[Boltzmann equation in r2SCAN] BaMnAsF (space group P4/nmm, No. 129) (remark: without scattering by spins): κph anisotropy ratio (max/min, 300 K, r2SCAN-BTE) = 1.67, minimum over directions of the lattice thermal conductivity κl at room temperature from r2SCAN Boltzmann transport = 4.15 W/m-K, lattice thermal conductivity (κxx + κyy + κzz)/3 at room temperature in r2SCAN = 6 W/m-K